Relaxed structures from a DFT study of an O vacancy near the interface of SiO2 on the polar faces of 4H-SiC (model 3)

They can include metastable forms and reference structures, such as a clean host or a free molecule. Learned potentials proposed many of the starting structures, and made any amorphous part.

A reaction's end (C91H10O62Si119), relaxed in HSE06:
282
Lattice="11.0972 0 0 -0.4268 11.089 0 -0.2774 0.1456 26.3739" pbc="T T T"
C 8.042 0.772 0.638
C 4.121 4.485 0.632
C 3.3 7.469 0.56
C 8.513 8.885 0.62
C 0.048 0.074 0.692
C 5.025 1.528 0.729
C 10.145 3.012 0.739
C 7.133 3.751 0.685
C 0.353 8.145 0.742
C 5.497 9.656 0.686
C 1.987 2.207 0.829
C 1.166 5.21 0.754
C 9.306 5.933 0.822
C 6.32 6.701 0.762
C 2.409 10.418 0.796
Si 9.774 1.263 1.253
Si 6.745 2.006 1.309
Si 3.732 2.754 1.297
Si 8.851 4.221 1.337
Si 5.853 4.972 1.312
Si 2.875 5.734 1.269
Si 8.039 7.184 1.346
Si 5.024 7.94 1.29
Si 2.041 8.653 1.325
Si 10.211 9.424 1.264
Si 7.215 10.135 1.281
Si 4.184 10.888 1.29
Si 0.734 3.5 1.376
Si -0.096 6.439 1.367
Si 1.626 0.533 1.619
C 9.736 1.268 3.181
C 6.738 2.008 3.196
C 3.734 2.757 3.2
C 8.857 4.221 3.225
C 5.864 4.97 3.198
C 2.891 5.726 3.177
C -0.09 6.453 3.246
C 8.019 7.197 3.225
C 5.013 7.933 3.186
C 2.045 8.66 3.222
C 10.165 9.412 3.186
C 7.186 10.139 3.179
C 4.168 10.88 3.196
C 0.749 3.499 3.254
C 1.614 0.532 3.405
Si 6.317 0.277 3.815
Si 8.447 2.494 3.832
Si 5.45 3.244 3.827
Si 2.465 4 3.839
Si 7.581 5.462 3.835
Si 4.59 6.209 3.826
Si 9.728 7.693 3.847
Si 6.732 8.423 3.825
Si 3.744 9.16 3.844
Si 8.887 10.637 3.829
Si 3.347 1.037 3.888
Si 0.312 1.785 3.899
Si 10.566 4.733 3.865
Si 1.617 6.942 3.856
Si 0.756 9.869 3.897
C 6.312 0.28 5.716
C 8.445 2.501 5.729
C 5.453 3.247 5.72
C 2.469 3.997 5.735
C 7.583 5.468 5.729
C 4.593 6.21 5.721
C 1.618 6.947 5.748
C 9.725 7.693 5.744
C 6.726 8.422 5.722
C 3.741 9.164 5.74
C 8.877 10.636 5.731
C 3.333 1.036 5.768
C 0.326 1.78 5.777
C 10.576 4.737 5.753
C 0.758 9.888 5.783
Si 6.733 2.009 6.337
Si 8.869 4.235 6.349
Si 5.873 4.977 6.342
Si 8.014 7.196 6.348
Si 7.166 10.139 6.349
Si 1.613 0.541 6.386
Si 9.719 1.272 6.367
Si 3.748 2.766 6.362
Si 0.762 3.508 6.378
Si 2.893 5.718 6.367
Si -0.091 6.464 6.373
Si 5.02 7.931 6.356
Si 2.042 8.664 6.39
Si 10.146 9.408 6.391
Si 4.181 10.883 6.366
C 9.722 1.271 8.244
C 6.728 2.01 8.22
C 3.74 2.767 8.242
C 8.877 4.242 8.229
C 5.868 4.98 8.227
C 8.02 7.199 8.235
C 5.016 7.93 8.245
C 7.165 10.134 8.24
C 4.172 10.885 8.249
C 1.61 0.546 8.282
C 0.767 3.508 8.265
C 2.888 5.722 8.256
C -0.085 6.473 8.264
C 2.04 8.672 8.282
C 10.15 9.415 8.284
Si 8.015 0.774 8.848
Si 7.161 3.747 8.822
Si 10.995 0.051 8.916
Si 5.01 1.53 8.858
Si 2.046 2.276 8.905
Si 10.152 2.996 8.861
Si 4.157 4.485 8.877
Si 1.185 5.236 8.9
Si 9.305 5.975 8.866
Si 6.315 6.708 8.853
Si 3.312 7.436 8.908
Si 0.334 8.194 8.931
Si 8.449 8.911 8.905
Si 5.453 9.652 8.87
Si 2.465 10.398 8.901
C 8.008 0.766 10.72
C 4.999 1.532 10.74
C 10.153 2.989 10.74
C 7.166 3.752 10.685
C 6.322 6.714 10.73
C -0.11 0.063 10.827
C 2.049 2.287 10.813
C 4.148 4.487 10.769
C 1.181 5.242 10.799
C 9.322 5.983 10.751
C 3.303 7.433 10.818
C 8.459 8.904 10.821
C 5.449 9.648 10.757
C 2.461 10.406 10.796
C 0.339 8.211 10.853
Si 6.727 2.019 11.265
Si 8.885 4.246 11.292
Si 5.878 4.984 11.289
Si 1.611 0.559 11.423
Si 9.671 1.291 11.413
Si 0.743 3.516 11.396
Si -0.083 6.479 11.449
Si 8.027 7.157 11.421
Si 5.029 7.916 11.377
Si 7.159 10.138 11.377
Si 4.178 10.891 11.377
Si 3.766 2.776 11.454
Si 2.877 5.703 11.462
Si 2.054 8.699 11.475
Si 10.15 9.439 11.503
C 6.721 2.001 13.073
C 8.913 4.261 13.114
C 5.86 4.992 13.104
C 1.61 0.596 13.306
C 9.614 1.309 13.339
C 0.713 3.527 13.277
C 8.03 7.11 13.348
C 5.033 7.883 13.253
C 7.144 10.117 13.256
C 4.198 10.89 13.261
C 3.801 2.785 13.434
C 2.871 5.683 13.423
C -0.059 6.494 13.37
C 2.086 8.732 13.408
C 10.153 9.469 13.467
Si 6.331 0.344 13.767
Si 0.243 1.805 13.823
Si 8.286 2.662 13.837
Si 6.745 8.356 13.829
Si 3.365 1.026 13.903
Si 5.655 3.306 13.867
Si 10.516 4.767 13.878
Si 7.54 5.268 13.859
Si 4.64 6.14 13.857
Si 3.862 9.168 13.943
Si 2.396 3.92 14.019
Si 1.655 7.006 14.013
Si 9.717 7.69 13.998
Si 0.807 10 14.046
Si 8.777 10.676 13.997
C 7.166 3.736 15.082
O 6.459 0.59 15.382
O 0.096 1.884 15.435
O 3.422 0.831 15.526
O 10.205 4.834 15.512
O 4.869 5.923 15.471
H 9.698 7.658 15.48
O 6.714 8.257 15.454
O 1.775 7.223 15.649
O 4.237 9.156 15.572
O 8.454 10.722 15.634
O 2.063 3.642 15.651
O 1.001 10.25 15.692
H 7.168 3.729 16.167
Si 1.027 2.66 16.494
Si 5.556 8.756 16.468
Si 7.106 11.135 16.463
Si 2.384 0.169 16.571
Si 10.521 4.888 17.096
Si 4.706 6.057 17.066
Si 1.861 6.775 17.196
O 1.708 1.455 17.31
O 6.295 9.962 17.257
O 7.88 1.2 17.526
O 0.038 3.447 17.5
O 0.578 5.907 17.469
O 3.165 5.887 17.459
O 5.2 7.549 17.479
O 2.666 10.517 17.81
O 5.479 4.901 17.862
O 9.35 5.451 18.065
O 1.835 7.866 18.395
Si 7.549 1.687 19.017
O 6.98 3.198 19.041
Si 5.699 4.151 19.276
Si 2.55 10.551 19.419
Si 9.608 6.232 19.488
O 10.556 7.568 19.474
O 6.444 0.721 19.722
O 4.426 3.246 19.725
Si 0.945 8.167 19.717
O 8.91 1.637 19.888
O 3.804 9.668 19.945
O 1.148 9.798 19.882
O 2.98 0.973 20.014
O 8.162 6.736 19.961
O 6.01 5.271 20.406
O 5.895 7.947 20.414
O 10.264 5.131 20.485
Si 3.741 2.202 20.772
Si 6.784 6.648 20.782
Si 4.798 8.97 21.014
O 1.453 7.584 21.154
Si 6.176 0.65 21.332
Si 8.944 1.641 21.508
O 4.865 1.506 21.7
H 0.233 10.028 21.651
O 2.755 3.016 21.754
O 5.566 10.188 21.766
O 9.818 0.395 22.018
O 7.426 1.387 22.029
O 9.498 3.063 22.006
Si 10.252 4.485 21.967
O 3.895 8.08 22.005
O 2.857 5.64 22.087
Si 2.571 7.216 22.271
O 7.135 6.643 22.364
O -0.262 9.63 22.383
O 0.637 4.295 22.549
Si 2.24 4.251 22.657
O 9.483 5.527 22.921
H 0.327 9.052 22.877
Si 8.125 6.129 23.529
Si 9.666 10.884 23.511
O 2.114 7.579 23.825
O 0.361 0.492 24.057
O 2.662 4.179 24.227
O 9.397 9.471 24.28
O 8.89 0.572 24.363
O 7.417 5.046 24.449
O 8.539 7.243 24.6
O 4.103 9.014 24.645
O 6.177 0.212 24.726
O 7.375 2.515 24.667
O 5.172 3.857 24.693
O 6.699 8.973 24.672
O 4.134 6.305 24.753
Si 3.271 7.667 25.034
Si 7.571 1 25.139
Si 3.898 4.731 25.137
Si 8.233 8.739 25.127
Si 6.706 3.848 25.21
Si 5.402 9.786 25.218
Si 0.877 0.571 25.554
O 1.444 2.1 25.791
O 1.753 10.648 25.754
H 4.732 1.667 26.007
H 9.906 3.202 26.016
H 0.831 5.328 26.031
H 6.07 6.834 26.042
H 0.099 8.252 26.019
H 9.056 6.078 26.109

A reaction's end (C91H10O62Si119), relaxed in HSE06:
282
Lattice="11.0972 0 0 -0.4268 11.089 0 -0.2774 0.1456 26.3739" pbc="T T T"
C 4.141 4.509 0.63
C 3.334 7.509 0.592
C 0.06 0.072 0.748
C 8.051 0.829 0.701
C 5.051 1.559 0.738
C 7.159 3.804 0.693
C 5.546 9.693 0.721
C 1.981 2.205 0.772
C 10.156 3.045 0.754
C 1.183 5.248 0.765
C 9.313 5.998 0.823
C 6.347 6.748 0.794
C 0.379 8.197 0.826
C 2.445 10.437 0.842
C 8.518 8.989 0.926
Si 9.797 1.294 1.294
Si 6.758 2.064 1.34
Si 3.735 2.773 1.275
Si 5.871 5.016 1.325
Si 2.898 5.765 1.28
Si 5.053 7.979 1.326
Si 4.217 10.918 1.314
Si 0.754 3.524 1.362
Si 8.873 4.274 1.35
Si -0.081 6.482 1.387
Si 8.057 7.241 1.412
Si 2.073 8.681 1.385
Si 10.24 9.459 1.406
Si 7.218 10.21 1.412
Si 1.648 0.561 1.634
C 9.756 1.296 3.216
C 6.751 2.049 3.224
C 3.743 2.782 3.193
C 8.877 4.256 3.24
C 5.881 5.002 3.214
C 2.912 5.754 3.192
C 5.038 7.968 3.22
C 4.191 10.912 3.223
C 0.772 3.521 3.25
C -0.073 6.48 3.27
C 8.036 7.222 3.285
C 2.074 8.687 3.272
C 10.202 9.447 3.293
C 7.187 10.195 3.279
C 1.637 0.561 3.424
Si 5.458 3.279 3.841
Si 2.482 4.025 3.847
Si 4.609 6.24 3.848
Si 6.323 0.324 3.873
Si 3.365 1.068 3.905
Si 0.336 1.813 3.921
Si 8.465 2.529 3.856
Si 10.589 4.757 3.879
Si 7.598 5.49 3.869
Si 1.636 6.966 3.882
Si 9.749 7.717 3.899
Si 6.75 8.455 3.876
Si 3.77 9.192 3.881
Si 8.907 10.672 3.892
Si 0.791 9.902 3.954
C 5.465 3.273 5.737
C 2.486 4.019 5.747
C 4.611 6.235 5.743
C 6.322 0.314 5.762
C 3.35 1.062 5.788
C 0.345 1.804 5.799
C 8.461 2.526 5.752
C 10.596 4.757 5.77
C 7.6 5.487 5.759
C 1.637 6.969 5.774
C 9.746 7.713 5.787
C 6.745 8.447 5.764
C 3.764 9.192 5.773
C 0.786 9.917 5.828
C 8.896 10.664 5.782
Si 1.634 0.568 6.418
Si 9.738 1.3 6.398
Si 6.747 2.039 6.366
Si 3.764 2.79 6.383
Si 0.781 3.53 6.397
Si 8.888 4.257 6.373
Si 5.888 5 6.365
Si 2.911 5.739 6.387
Si -0.07 6.483 6.4
Si 8.032 7.216 6.381
Si 5.038 7.954 6.386
Si 2.065 8.687 6.422
Si 10.169 9.432 6.427
Si 7.181 10.167 6.386
Si 4.194 10.912 6.399
C 6.744 2.031 8.246
C 5.884 4.997 8.248
C 1.628 0.567 8.311
C 9.74 1.292 8.272
C 3.756 2.785 8.262
C 0.785 3.525 8.284
C 8.896 4.259 8.251
C 2.905 5.738 8.275
C -0.066 6.489 8.287
C 8.038 7.216 8.261
C 5.032 7.948 8.271
C 2.058 8.69 8.309
C 10.17 9.433 8.316
C 7.181 10.155 8.27
C 4.184 10.906 8.278
Si 7.179 3.764 8.844
Si -0.085 0.07 8.944
Si 8.032 0.795 8.875
Si 5.026 1.549 8.885
Si 2.063 2.295 8.931
Si 10.17 3.014 8.885
Si 4.173 4.501 8.896
Si 1.201 5.251 8.918
Si 9.323 5.992 8.887
Si 6.331 6.725 8.873
Si 3.328 7.452 8.929
Si 8.467 8.929 8.93
Si 5.468 9.673 8.893
Si 2.481 10.415 8.93
Si 0.353 8.209 8.957
C 8.025 0.779 10.745
C 7.182 3.761 10.705
C 6.339 6.726 10.745
C 5.014 1.544 10.768
C 2.066 2.3 10.837
C 10.17 3 10.762
C 4.162 4.5 10.785
C 1.19 5.251 10.811
C 9.34 5.993 10.767
C 3.317 7.445 10.833
C 8.477 8.916 10.84
C 5.465 9.665 10.773
C 2.477 10.418 10.824
C -0.092 0.076 10.853
C 0.358 8.22 10.875
Si 6.742 2.028 11.293
Si 8.902 4.256 11.309
Si 5.895 4.995 11.299
Si 1.628 0.572 11.45
Si 9.687 1.302 11.439
Si 0.757 3.527 11.417
Si 8.045 7.167 11.432
Si 5.044 7.934 11.379
Si 7.176 10.148 11.394
Si 4.194 10.901 11.406
Si 3.781 2.79 11.478
Si 2.882 5.714 11.467
Si -0.068 6.488 11.468
Si 2.072 8.709 11.501
Si 10.17 9.448 11.523
C 6.734 2.002 13.103
C 8.927 4.265 13.127
C 5.874 4.999 13.111
C 5.05 7.897 13.242
C 1.628 0.604 13.333
C 0.726 3.532 13.296
C 8.051 7.113 13.348
C 7.162 10.116 13.268
C 4.214 10.889 13.294
C 9.63 1.312 13.367
C 2.867 5.692 13.41
C -0.046 6.499 13.387
C 2.104 8.737 13.437
C 3.816 2.794 13.457
C 10.177 9.472 13.481
Si 6.349 0.338 13.791
Si 0.259 1.811 13.849
Si 4.634 6.158 13.805
Si 6.763 8.352 13.826
Si 3.384 1.033 13.932
Si 8.301 2.669 13.857
Si 5.67 3.317 13.886
Si 10.528 4.772 13.892
Si 7.555 5.277 13.866
Si 2.409 3.931 14.033
Si 1.663 7.013 14.036
Si 9.73 7.694 14.01
Si 3.883 9.16 13.975
Si 8.798 10.666 14.006
Si 0.827 10.008 14.074
C 7.186 3.748 15.092
O 6.482 0.539 15.411
O 4.783 5.992 15.407
O 6.747 8.21 15.447
O 0.118 1.893 15.461
O 10.211 4.831 15.523
H 9.703 7.661 15.492
O 3.446 0.835 15.555
O 4.268 9.087 15.607
O 8.48 10.655 15.641
O 2.076 3.661 15.668
O 1.766 7.226 15.675
O 1.023 10.263 15.72
H 7.185 3.742 16.174
Si 1.048 2.675 16.517
Si 5.593 8.652 16.486
Si 7.129 11.047 16.47
Si 2.406 0.18 16.605
Si 4.664 5.966 16.993
Si 10.519 4.892 17.107
Si 1.84 6.799 17.235
O 1.735 1.475 17.335
O 6.325 9.871 17.272
O 5.278 4.544 17.448
O 7.938 1.112 17.519
O 0.052 3.46 17.518
O 0.553 5.929 17.49
O 3.15 5.922 17.497
O 5.301 7.396 17.474
O 2.693 10.529 17.839
O 9.33 5.452 18.059
O 1.794 7.855 18.461
O 6.908 3.141 18.899
Si 5.543 4 18.944
Si 7.563 1.666 18.965
Si 9.574 6.281 19.459
O 10.469 7.653 19.459
Si 2.57 10.5 19.452
O 4.356 3.11 19.582
O 6.523 0.675 19.722
O 5.687 5.391 19.73
O 8.926 1.749 19.836
Si 0.877 8.205 19.762
O 8.09 6.683 19.932
O 3.847 9.598 19.92
O 1.149 9.808 19.885
O 3.017 0.892 20.119
O 10.34 5.252 20.463
Si 6.636 6.373 20.563
O 5.866 7.796 20.638
Si 3.775 2.167 20.772
Si 4.78 8.917 21.058
O 1.313 7.62 21.231
Si 6.247 0.615 21.325
Si 8.98 1.818 21.442
O 4.986 1.562 21.67
O 2.834 3.061 21.743
O 5.571 10.162 21.764
O 9.293 3.313 21.916
Si 10.267 4.595 21.931
O 6.922 5.397 21.862
O 7.564 1.257 22.025
O 10.141 0.901 22.075
O 2.767 5.706 22.124
O 3.778 8.156 22.055
Si 2.462 7.285 22.329
O 0.621 4.244 22.535
Si 2.245 4.267 22.649
O 9.482 5.632 22.902
O 7.619 7.434 22.944
O 8.901 9.713 22.962
Si 7.88 5.849 23.075
Si 9.549 11.122 23.411
O 2.107 7.618 23.918
Si 8.161 8.605 23.867
O -0.096 11.098 24.117
O 2.7 4.175 24.216
H 10.092 7.675 24.302
O 8.982 0.586 24.549
O 7.492 5.205 24.498
O 6.269 0.22 24.742
O 7.449 2.577 24.688
O 5.244 3.93 24.681
O 4.254 8.982 24.672
O 4.152 6.327 24.763
O 9.339 7.984 24.812
O 6.9 9.037 24.764
Si 3.93 4.754 25.131
Si 3.313 7.7 25.067
Si 7.598 1.063 25.224
Si 6.772 3.935 25.217
Si 5.527 9.787 25.261
Si 0.863 0.425 25.579
O 1.4 1.993 25.742
O 1.788 10.581 25.8
H 4.773 1.686 26.016
H 9.91 3.218 26.032
H 0.851 5.379 26.042
H 9.031 6.174 26.106
H 6.121 6.896 26.074
H 0.106 8.359 26.108
H 8.281 9.162 26.226
